Within r²SCAN, the strontium bismuth niobium oxide SrBiNbO5 in Pnma is found to have an energy of formation of -2.55 eV/atom.
Fe3Co2 in R-3m was studied in r²SCAN, where its energy of formation equals -0.16 eV/atom.
Within HSE06, the cesium thallium indium sulfide Cs2TlInS4 in I-4 is found to have an energy of formation of -0.87 eV/atom.
Within r²SCAN, the manganese gold silicide MnAuSi2 in Amm2 is found to have an energy of formation of 0.04 eV/atom.